Simulation summary

r²SCAN (VASP, relaxed, spin orbit: False, test path: True) gives Se hopping along O-Si⁴⁺-O at a Si(001)/SiO2 interface, model A (around 21: Si-O-Si 144° and 139°) at +0.1% strain an E_mig of 0.4 eV.